Calculated properties

At the HISS level, near-interfacial V_N (O added) in Si3N4/Si(001) (a-Si3N4 side of interface 1, d = 0.3 Å) (remark: one site in one model; the defect moves or rebonds away from this site; includes a wider rearrangement of the stack; its depth differs with its charge; not checked against measurements) shows a binding energy Eb with respect to a free O atom (EF at the Si CBM, Eb > 0 if bound) of 9.03 eV. According to HSE06, an As dangling bond (backed by one As, one Ga and one In) with added O near the interface of Al2O3 on As-terminated In0.5Ga0.5As(001) (0.9 Å into the In0.5Ga0.5As from interface 1, the upper As-terminated (001) face of In0.5Ga0.5As against Al2O3) (remark: one site in one model; the carrier is trapped on other atoms nearby; the site was built around H, so may be tight; a lower structure may be missing; the passivant also bonds to other atoms; not checked against measurements) has an E_bind of O (isolated-atom reference, positive = stable against loss of the atom), same charge 0 with and without the atom of 4.37 eV and an energy cost of removing the bound O as a free atom with the Fermi energy at the valence band edge Ev of In0.5Ga0.5As of 5.31 eV.